1. amorphous In-Ga-Zn oxide (In:Ga:Zn = 10:1:1), In atom (with a share of the trapped electrons; neighbours O at 2.09, 2.13, 2.20 and 2.20 Å; nearest metal In at 2.88 Å; 2.76 Å from the defect) at interstitial H (charge -1; as a hydroxyl; nearest metals In at 2.7 Å, In at 2.8 Å, In at 2.8 Å, In at 3.0 Å and In at 3.0 Å): r²SCAN ΔSCF (remark: not checked against measurements; a learned potential made the glass; metals trap two of the electrons, and in HSE06 such forms are almost never as stable as charge +1; includes a lasting rearrangement of the glass; without the cell's charged background, about 0.2 eV higher per unit of positive charge) core-level In 3d binding-energy shift (relative to its element's mean in the defect-free film) -0.06 eV
2. bare a-Al2O3 surface, surface O atom (bonded to 2 Al, and to C of the adsorbate; 0.1 Å above the adsorbate-free surface's top heavy atom) beside intact adsorbed acetylacetone (enol), at a coverage of 0.90/nm²: PBEsol ΔSCF on r²SCAN+rVV10 geometries (remark: one small patch, and a learned potential made the glass; at best metastable, as a reacted form is lower) core-level O 1s binding energy (from the vacuum level of the adsorbate-free surface, calibrated to one measured line) 538.18 eV, core-level O 1s binding-energy shift (relative to the substrate's own line) 1.29 eV
3. gaseous InF2(NH2), name: amidodifluoroindium: binary-encounter-Bethe (BEB) theory on G0W0 levels//ωB97X-D3(BJ) (remark: not checked against measurements) total electron-impact ionization cross section at 100 eV 9.05 Å², total electron-impact ionization cross section at 200 eV 8.08 Å², total electron-impact ionization cross section at 500 eV 5.27 Å², total electron-impact ionization cross section at 1000 eV 3.35 Å²
4. aluminum-doped CdTe (F-43m) with a dopant concentration of 4.5×10²⁰ atoms/cm³ (3.12% of the cadmium replaced), periodic dopants (q = 0), undoped r2SCAN+rVV10 cell: DFT (r2SCAN) (remark: not checked against measurements; rough, as the carriers share unlike valleys) mean linear lattice strain if the cell were freed 0.052 %, linear lattice strain per dopant density 1.15 Å³, calculated change in the band gap from the dopants' lattice strain alone -0.005 eV
5. fluorinated anatase TiO2(101) carrying 10.3 F/nm², reaction Ti* + 4 F* + H2(g) → Ti vacancy + TiHF3(g) + HF(g) at a top Ti atom (originally bonded to 4 O and 2 F), simulation cell with a 1.16 nm² cross-section parallel to the surface: r²SCAN+rVV10 (remark: this method missed its lab check on which materials etch) overall reaction energy per atom removed 5.66 eV
6. wurtzite GaN in P63mc, Mn on Ga's site next to interstitial Be, charge +2, Cs symmetry: PBEsol at r²SCAN's lattice mean distance from Be to 3 N neighbours (for the defect's Be) 1.678 Å
7. hfac adsorbed on Al-terminated θ-CuAl2(001) precovered with 8.2 F per nm², 1.83 nm² cell, hfac: hexafluoroacetylacetonate: rev-vdW-DF2 (remark: the surface itself rearranges; the layer rearranges into a lower form than its reference; an adsorbed state may be short-lived; may include a further rebuilding of the surface) work function change on adsorption 0.02 eV, highest harmonic wavenumber of the adsorbate 3074 cm-1
8. interstitial Ir in amorphous GeSe, charge 0 e, most stable site in each amorphous cell, cell-averaged: DFT (r2SCAN) (remark: not checked against measurements; a learned potential made the glass; charge or spin leaves the guest in some cells; an electronic state is unsure) solution energy (against bulk Ir) -0.65 eV, solution energy (against a free Ir atom) -7.75 eV
9. the gas-phase protolysis Pt(CH3)2(CO)2 + HI → Pt(CH3)I(CO)2 + CH4: CCSD(T)//ωB97X-D3(BJ) (remark: the same calculation in ωB97M-V missed its lab check on activation energies; its basis overbinds saddles with such heavy atoms, so the barrier is probably too low) activation enthalpy at 298 K (from separated reactants, singlet path) 56.8 kJ/mol
10. cubic Mo3Si in Pm-3n, Re dopant on a Mo site, Δμi ≤ 0 and vacancy E_f ≥ 0 as the only bounds on the rich limits, no limits from other compounds: PBEsol on r²SCAN geometries (remark: not checked against measurements) solution energy (Mo-rich, Re from bulk Re) 0.48 eV, solution energy (Si-rich, Re from bulk Re) -0.01 eV
11. dimerized (100) surface of Si0.5Ge0.5 with (2×1) periodicity and one hydrogen atom adsorbed on each dimer atom, surface Si atom (bonded to 3 Ge, and to Zr of the adsorbate; level with the adsorbate-free surface's top heavy atom) beside the adsorbed product of the step Si-H* + ZrCl4 → Si-ZrCl3* + HCl, at a coverage of 0.82/nm²: HSE06 ΔSCF on r²SCAN+rVV10 geometries (remark: its lab check passed, but had no case like this; one random arrangement of the alloy; the product may have lower forms) core-level Si 2p3/2 binding energy (from the vacuum level of the adsorbate-free surface, calibrated to one measured line) 103.73 eV, core-level Si 2p3/2 binding-energy shift (relative to the substrate's own line) -0.27 eV
12. AlN(10-10), with one NH2 on each top Al and one H on each top N, adsorbed product of the step N-H* + SiH3(NiPr2) → N-SiH3* + HNiPr2, coverage 1.08 per nm²: r²SCAN on r²SCAN+rVV10 geometries (remark: the product may have lower forms) shift of the vacuum level by the adsorbate (relative to the adsorbate-free surface) 0.38 eV
13. hydroxylated monoclinic HfO2(-111), with 2.3 terminal OH, 2.3 bridging OH and 2.3 H2O per nm², C atom (bonded to 2 H, N and C; one of 4 alike) of intact adsorbed Hf(NEtMe)4, coverage 0.76 per nm²: r²SCAN+rVV10 (remark: at best metastable, as a reacted form is lower; a bond of the surface opens) bond length C-H 1.10 Å, bond length C-N 1.46 Å, bond length C-C 1.52 Å, height above the adsorbate-free surface's top heavy atom 1.2 Å
14. reaction IrCl(CO)3* → IrCl(CO)2* + CO* on Si-terminated IrSi(011) (axes b < a < c) precovered with 19.1 Ir per nm², 1.57 nm² of surface per periodic cell: r²SCAN+rVV10//rev-vdW-DF2 (remark: the same calculation in rev-vdW-DF2 missed its lab check on clean surfaces' barriers; the clean surface's value is doubtful; the top lies below the separated reactants or products) energy of the transition state less that on the clean surface, both relative to the gas -0.48 eV
15. amorphous gallium zinc oxide with an atomic Ga:Zn ratio of 5:1, O atom (bonded to 2 Ga and 1 Zn; 3.79 Å from the defect) at interstitial H (charge -1; as a hydroxyl; nearest metals Ga at 2.4 Å, Ga at 2.5 Å, Zn at 2.8 Å, Ga at 2.9 Å and Ga at 3.0 Å): DFT (r2SCAN) (remark: such values missed their lab check; a learned potential made the glass; metals trap two of the electrons; includes a lasting rearrangement of the glass) quadrupole coupling C_Q of ¹⁷O 5.86 MHz, field-gradient asymmetry η 0.60
16. wurtzite ZnO in P63mc, S on O's site next to S on O's site, charge +1, spin 1/2, about Cs symmetry, nucleus: O with 4 Zn at 1.93 to 1.99 Å, 3.36 Å from the atom with the most spin, mean of 4 alike: DD-PBE0 on HSE06 geometries (remark: this charge is never the stable one) isotropic ¹⁷O hyperfine coupling a -0.95 MHz, axial ¹⁷O hyperfine coupling b (A∥ = a + 2b) -2.10 MHz, quadrupole coupling eQVzz/h of ¹⁷O -0.65 MHz, net spin on the atom (in its Voronoi cell) 0.011 electrons